[r²SCAN] O in bcc Mo (lattice diffusion) (remark: this method missed its lab check): relative energy of substitutional O, referenced to the most stable O state there = 0.33 eV
[GGA-PBEsol] migration of oxygen in the plane of the coincidence interface between Ir(111) and the Ti-terminated (111) face of TiN, surface cell ratio 16:13, misorientation 13.9°, ε1 = 0.8% and ε2 = 0.8% in TiN (remark: the same calculation in r2SCAN missed its lab check; an idealized interface; metastable, as the host can rebuild around the defect): relative energy of substitutional O, referenced to the most stable O state there = 0.59 eV
[GGA-PBEsol] O diffusion along the coincidence interface of Ir(111) with N-terminated wurtzite AlN(000-1), surface cell ratio 4:3, misorientation 30°, ε1 = 1% and ε2 = 1% in AlN (remark: the same calculation in r2SCAN missed its lab check; an idealized interface): relative energy of substitutional O, referenced to the most stable O state there = 0.98 eV
[r²SCAN] O diffusion along the Σ13 (431)[-111] symmetric tilt grain boundary in fcc Cu (remark: this method missed its lab check): relative energy of substitutional O, referenced to the most stable O state there = 0.00 eV, energy difference between interstitial O and the most stable state of O there = 0.16 eV